Simulation summary

r2SCAN+rVV10 predicts that RuO4 adsorbed on a full inhibitor layer of butanoic acid (bound by nPrCOOH → C4H7O2* + ½ H2; 5.6 per nm²) on bare TiN(100) (1.78 nm² cell) (remark: not checked against measurements; the adsorbed precursor is ionized, so this holds only at about one per cell) has a ΔE_ads for the molecularly adsorbed state (negative = stable) of -1.28 eV. optB88-vdW//r2SCAN+rVV10 predicts that trimethylaluminium adsorbed on disordered RuO2 layer on Ru(0001), with 3.8 OH per nm² (a model of ruthenium's native oxide) (1.57 nm² cell) (remark: not checked against measurements; a lower, reacted state exists; includes a change of the surface's moments; includes a rearrangement of the surface; its electronic state is in doubt; one patch of a glass that a learned potential made) has a ΔE_ads for the molecularly adsorbed state (negative = stable) of -1.88 eV. r2SCAN+rVV10 gives (1-ethyl-1,4-cyclohexadiene)(ethylbenzene)ruthenium adsorbed on hydroxylated α-cristobalite SiO2(101) (4.9 single silanols/nm²) (1.63 nm² of surface per supercell) (remark: not checked against measurements) a ΔE_ads for the molecularly adsorbed state (negative = stable) of -1.02 eV. ωB97M-V//r2SCAN+rVV10 gives H2 adsorbed on amorphous Al2O3 with 7.2 OH per nm², carrying the product of O-H* + MoCp2H2 → O-MoH2(C5H5)* + CpH (1.11 nm² of surface per supercell) (remark: not checked against measurements; one patch of a glass that a learned potential made; the slab has a lower form) a ΔE_ads for the molecularly adsorbed state (negative = stable) of -0.13 eV. r2SCAN+rVV10 gives tricarbonyl(trimethylenemethane)ruthenium adsorbed on (001)-oriented monoclinic HfO2 with an aminated surface of 3.8 NH2 bridges and 3.8 OH bridges per nm² (1.06 nm² of surface per supercell) (remark: not checked against measurements; a lower, reacted state exists; the slab has a lower form) a ΔE_ads for the molecularly adsorbed state (negative = stable) of -0.68 eV. optB88-vdW//r2SCAN+rVV10 predicts that tricarbonyl(trimethylenemethane)ruthenium adsorbed on a full inhibitor layer of butylphosphonic acid (bound by BuPO3H2 → PC4H10O3* + ½ H2; 5.4 per nm²), less one molecule per cell, on bare Co(0001) (1.47 nm² cell) (remark: not checked against measurements) has a ΔE_ads for the molecularly adsorbed state (negative = stable) of -0.86 eV. optB88-vdW//r2SCAN+rVV10 gives tetrakis(tert-butoxo)hafnium adsorbed on a full inhibitor layer of butanethiol (bound by BuSH → C4H9S* + ½ H2; 6.1 per nm²) on clean W(110) (1.48 nm² of surface per supercell) (remark: not checked against measurements) a ΔE_ads for the molecularly adsorbed state (negative = stable) of -0.92 eV. optB88-vdW//r2SCAN+rVV10 predicts that tetrakis(dimethylamido)hafnium adsorbed on a full inhibitor layer of isopropanol (bound by iPrOH → C3H7O* + ½ H2; 3.4 per nm²), less one molecule per cell, on clean Cu(111) (1.48 nm² of surface per supercell) (remark: not checked against measurements) has a ΔE_ads for the molecularly adsorbed state (negative = stable) of -1.13 eV. rev-vdW-DF2//r2SCAN+rVV10 gives H2 adsorbed on a full inhibitor layer of HCOOH (bound by HCOOH → CHO2* + ½ H2; 7.2 per nm²) on clean Mo(110) (1.54 nm² of surface per supercell) (remark: r2SCAN+rVV10 missed its lab check on layers' densities and losses) a ΔE_ads for the molecularly adsorbed state (negative = stable) of -0.11 eV. HSE06-D3(BJ)//r2SCAN+rVV10 gives HfCl4 adsorbed on a full inhibitor layer of pinacolborane (bound by HBpin + H* → BC6H12O2* + H2; 1.7 per nm²) on a-Si3N4 with 4.3 NH2/nm² and 4.3 NH/nm² (1.16 nm² of surface per supercell) (remark: not checked against measurements; one patch of a glass that a learned potential made; the slab has a lower form) a ΔE_ads for the molecularly adsorbed state (negative = stable) of -1.88 eV. optB88-vdW//r2SCAN+rVV10 predicts that MoO2Cl2 adsorbed on a full inhibitor layer of butanethiol (bound by BuSH → C4H9S* + ½ H2; 7.0 per nm²), less one molecule per cell, on bare Rh(111) (0.99 nm² cell) (remark: not checked against measurements; its electronic state is in doubt; r2SCAN+rVV10's magnetism here may be an artefact; the reference layer relaxed to a lower form) has a ΔE_ads for the molecularly adsorbed state (negative = stable) of -0.81 eV. r2SCAN+rVV10 gives MoF6 adsorbed on hydroxylated rutile SnO2 (110) slab with 4.7 terminal OH/nm² and 4.7 bridging OH/nm² (1.29 nm² of surface per supercell) (remark: not checked against measurements; includes a surface proton's move; sensitive to the slab's thickness) a ΔE_ads for the molecularly adsorbed state (negative = stable) of -1.28 eV.